First-principles data

Compound; Symmetry; Theory; Remark; E_f [eV per atom]
TiRu2Ni; P4/mmm; PBEsol; -; -0.3
Sn2V2CGe3; Pmm2; PBEsol; -; 0.5
hexagonal Zn₂Ca₂SiAs; P6̄m2, No. 187; SG4; -; -0.5
tetragonal GaNi₂Mg; P4/mmm, No. 123; LDA; doubtful: it includes the strain energy of another functional's geometry; -0.3